Simulation summary

DFT (r2SCAN) predicts that the (-211) surface of Zr13Zn2 (P-1) has an electron work function of 4.0 eV. DFT (r2SCAN) predicts that Al4Ir3Fe (P4/mmm, tetragonal) has a G of 146 GPa and a Young's modulus E of 364 GPa. DFT (r2SCAN) gives Zr2HfO(0 0 1) surface (C2/c, monoclinic) (slab: large) an energy of fluorine adsorption with the regularized-restored SCAN (r²SCAN) functional of -2.90 eV. DFT (r2SCAN) predicts that Fe2P5O16 (P2/c, monoclinic) has an average volume per atom of 14 A^3/atom. DFT (r2SCAN) gives Al2SiTe (C2/m) a ΔEf of -0.2 eV atom⁻¹. r²SCAN+U gives NiCu2SiO5 (C2/m, monoclinic) a ΔEf of -1.6 eV atom⁻¹. the study of adsorption in HSE06+D4 (starting from r²SCAN's structures) predicts that Ba6Ga2O10(1 0 1) surface (I4/m, tetragonal) (remark: at this coverage) has an E_ads(H) from HSE06+D4 of 0.211 eV. r²SCAN+rVV10 gives a neutral V_Zr center in ZrSbSe (Immm, orthorhombic) (under zirconium-rich conditions) an E_f of 4.7 eV.